Computed values

compound & case & functional & remark & result \\
\hline
O vacancy near the interface in ZrO$_{2}$/SiO$_{2}$/Si(001) & depth 1.8 Å into a-ZrO$_{2}$ from the second SiO$_{2}$–ZrO$_{2}$ interface (interface 3), bonded to 3 Zr & HSE06 & one site in one model; a lower structure may be missing; this method missed its lab check & U_eff (q = +1) 0.25 eV \\
interstitial H near the HfO$_{2}$/InAs(001) interface, the InAs being In-terminated & 1.3 Å into the InAs from interface 1, the upper cation-terminated (001) face of InAs against HfO2, bonded to 1 O at charge +1, bonded to 1 O at charge -1 & r2SCAN & one site in one model; the H stays a proton, with its electrons on the stack's own atoms; its depth differs with its charge; the same calculation in HSE06 missed its lab check & U_eff (q = 0) -2.92 eV \\
Si vacancy near the SiO$_{2}$/Si(001) interface (model 3) & d = 0.5 Å into Si from interface 1, 4 bonded Si neighbours & r2SCAN & one site in one model; includes a wider rearrangement of the stack; its rebonding leaves an atom further out short of a bond; the same calculation in HSE06 missed its lab check & U_eff (q = -1) 0.02 eV \\
interstitial Cl near the interface of amorphous HfO2 on amorphous In3GaZn2O8 & 0.3 Å into the amorphous In3GaZn2O8 from interface 2, bonded to 1 O + 1 Zn at charge +1, bonded to 2 Hf + 1 Zn at charge -1 & HSE06 & one site in one model; includes a wider rearrangement of the stack; the defect moves or rebonds away from this site; not converged with the cell's size; this method missed its lab check & U_eff (q = 0) -1.30 eV \\
single Si vacancy in the near-interface region of HfO$_{2}$ on (001)-oriented Si & 8.5 Å into the Si from interface 2, the lower (001) face of Si against HfO2, at a site bonded to 4 Si & HSE06 & one site in one model; a nearby site is lower; a lower state of another sort isn't counted; this method missed its lab check & U_eff (q = +1) 0.35 eV; U_eff (q = 0) 0.66 eV; U_eff (q = -1) 0.29 eV \\
vacant O site near the interface of (001)-oriented monoclinic ZrO$_{2}$ on amorphous SiO$_{2}$ & depth 2.6 Å into m-ZrO$_{2}$ measured from interface 2, 4 Zr neighbours & r2SCAN & one site in one model; the same calculation in HSE06 missed its lab check & U_eff (q = +1) 0.21 eV \\
Al vacancy near the interface of a Si$_{3}$N$_{4}$ layer on the polar faces of Al$_{0.25}$Ga$_{0.75}$N & 3.9 Å deep in Al$_{0.25}$Ga$_{0.75}$N from interface 2, the N-polar (000$\bar{1}$) face of Al$_{0.25}$Ga$_{0.75}$N in contact with Si$_{3}$N$_{4}$, 4-fold N coordinated & r2SCAN & one site in one model; a nearby site is lower; a lower state of another sort isn't counted; the same calculation in HSE06 missed its lab check & U_eff (q = -1) 0.52 eV \\
O vacancy near the interface in HfO$_{2}$/SiO$_{2}$/Si(110) & depth 0.3 Å in the amorphous SiO$_{2}$, from interface 2 (the first interface between SiO$_{2}$ and HfO$_{2}$), site with 1 Hf + 1 Si neighbours & r2SCAN & one site in one model; includes a wider rearrangement of the stack; not converged with the cell's size; the same calculation in HSE06 missed its lab check & U_eff (q = +1) -1.61 eV \\
V_N defect in the interface region of a-Al$_{2}$O$_{3}$ on a-Si$_{3}$N$_{4}$ & at a depth of 5.2 Å in amorphous Si$_{3}$N$_{4}$ from interface 2, 3-fold coordinated by Si & TASK & one site in one model; not converged with the cell's size; the same calculation in HSE06 missed its lab check & U_eff (q = -2) -1.02 eV \\
a Ga vacancy near the interface of Al2O3 on Ga-terminated GaAs(001) & 6.1 Å into the GaAs from interface 1, the upper cation-terminated (001) face of GaAs against Al2O3, at a site bonded to 4 As & HSE06 & one site in one model; not converged with the cell's size; a broken-symmetry spin state; this method missed its lab check & U_eff (q = -2) 0.43 eV \\
N replacing O near the interface of an amorphous SiO$_{2}$ layer on amorphous InGaZnO$_{4}$ & at a depth of 6.5 Å in amorphous InGaZnO$_{4}$ from interface 1, with 1 Ga, 1 In and 1 Zn nearest neighbors & TASK & one site in one model; includes a wider rearrangement of the stack; not converged with the cell's size; an unsure charge correction; its depth differs with its charge; the same calculation in HSE06 missed its lab check & U_eff (q = +2) 0.69 eV \\
interstitial hydrogen near the interface between Si$_{3}$N$_{4}$ and Si(111) & within amorphous Si$_{3}$N$_{4}$, 0.8 Å off interface 2, attached to 1 N in charge state q = +1, to 1 Si in charge state q = -1 & r2SCAN & one site in one model; the H stays a proton, with its electrons on the stack's own atoms; the same calculation in HSE06 missed its lab check & U_eff (q = 0) 0.23 eV \\
gallium on the arsenic site near the Al$_{2}$O$_{3}$/In$_{0.5}$Ga$_{0.5}$As(110) interface & IF 1, upper (110) In$_{0.5}$Ga$_{0.5}$As face against Al$_{2}$O$_{3}$, depth 5.1 Å in In$_{0.5}$Ga$_{0.5}$As, NN: 2 Ga, 2 In & HISS & one site in one model; the same calculation in HSE06 missed its lab check & U_eff (q = +1) 0.24 eV; U_eff (q = 0) 0.34 eV; U_eff (q = -1) 0.37 eV \\
Si vacancy near the SiO$_{2}$/Si$_{0.75}$Ge$_{0.25}$(110) interface (Si$_{0.75}$Ge$_{0.25}$ strained to Si) & Si$_{0.75}$Ge$_{0.25}$ side of interface 2, d = 0.8 Å, NN = 1 O + 3 Si & TASK & one site in one model; includes a wider rearrangement of the stack; its rebonding leaves an atom further out short of a bond; not converged with the cell's size; the same calculation in HSE06 missed its lab check & U_eff (q = +1) -0.90 eV; U_eff (q = 0) 2.26 eV \\
Ga vacancy near the interface of coherently strained Al$_{0.5}$Ga$_{0.5}$N on GaN(0001) & 1.6 Å deep in GaN from interface 2, the N-polar (000$\bar{1}$) face of GaN in contact with Al$_{0.5}$Ga$_{0.5}$N, 4-fold N coordinated & TASK & one site in one model; the defect moves or rebonds away from this site; not converged with the cell's size; a broken-symmetry spin state; the same calculation in HSE06 missed its lab check & U_eff (q = +2) -0.64 eV \\
N on O's site in amorphous Ga-Zn oxide (Ga:Zn = 1:1) & at an O site originally bonded to Ga at 1.85 Å, Ga at 1.89 Å, Zn at 1.97 Å & HISS & a learned potential made the glass; not checked against measurements, and a related check on crystals missed; a single hole may be bound too weakly; one site in one model; includes a lasting rearrangement of the glass & correlation energy U 0.31 eV \\
missing arsenic atom near the interface of Al$_{0.25}$Ga$_{0.75}$As coherently grown on GaAs(001) & depth 0.7 Å in GaAs from interface 1, 4 Ga nearest neighbours & HSE06 & one site in one model; this method missed its lab check & U_eff (q = +2) -0.32 eV; U_eff (q = +1) 0.99 eV; U_eff (q = 0) -0.16 eV \\
O_i near the SiO$_{2}$/4H-SiC(1$\bar{1}$00) interface & d = 0.0 Å into 4H-SiC (interface 2), q = +1: 1 C + 1 Si bonded, q = -2: 2 Si bonded & r2SCAN & one site in one model; its rebonding leaves an atom further out short of a bond; its depth differs with its charge; the same calculation in HSE06 missed its lab check & U_eff (q = 0) 2.54 eV \\
hydrogen interstitial near the heterointerface of an amorphous La$_{2}$O$_{3}$ film on amorphous SiO$_{2}$ & 3.0 Å deep in the a-La$_{2}$O$_{3}$ layer measured from interface 2, with bonds to 1 La and 1 O when charged +1, and to 3 La when charged -1 & TASK & one site in one model; the H stays a proton, with its electrons on the stack's own atoms; not converged with the cell's size; its depth differs with its charge; the same calculation in HSE06 missed its lab check & U_eff (q = 0) -4.64 eV \\
interstitial H near the interface of amorphous Al2O3 on SnO(001) & 0.0 Å into SnO from interface 1, bonded to 1 O in charge state +1 and to 1 Sn in charge state -1 & HSE06+D3(BJ) & one site in one model; includes a wider rearrangement of the stack; the H stays a proton, with its electrons on the stack's own atoms; its depth differs with its charge; this method missed its lab check & U_eff (q = 0) -2.06 eV \\
interstitial Ge defect in the near-interface region of a HfO$_{2}$/SiO$_{2}$/Si$_{0.75}$Ge$_{0.25}$(001) stack with the Si$_{0.75}$Ge$_{0.25}$ strained to match Si & 1.4 Å into the amorphous SiO2 from interface 4, the lower (001) face of Si0.75Ge0.25 against SiO2, bonded to 3 O at charge +2, bonded to 1 H + 1 O + 2 Si at charge 0 & HSE06 & one site in one model; the defect moves or rebonds away from this site; not converged with the cell's size; its depth differs with its charge; this method missed its lab check & U_eff (q = +1) -2.07 eV \\
self-trapped holes (a peroxide at charge +2) in amorphous In-Ga-Zn oxide (In:Ga:Zn = 1:1:2) & mean over sites at the top of the valence band & HSE06 (relaxed in HSE06) & a learned potential made the glass; not checked against measurements, and a related check on crystals missed & correlation energy U -0.30 eV \\
interstitial O near the interface of amorphous Al2O3 on amorphous In3GaZn2O8 & 2.9 Å into the amorphous Al2O3 from interface 2, bonded to 2 Al + 1 In at charge +2, bonded to 2 Al + 1 Zn at charge -2 & HSE06 & one site in one model; includes a wider rearrangement of the stack; the defect moves or rebonds away from this site; its depth differs with its charge; this method missed its lab check & U_eff (q = +1) 0.23 eV \\
H_i defect near the interface of the h-BN/monolayer WSe$_{2}$ heterostack & 0.5 Å deep on the ML WSe$_{2}$ side of interface 2, +1 charge state bonded to 1 N, -1 charge state bonded to 1 B & r²SCAN+rVV10 & one site in one model; includes a wider rearrangement of the stack; not converged with the cell's size; the same calculation in HSE06 missed its lab check & U_eff (q = 0) -0.52 eV \\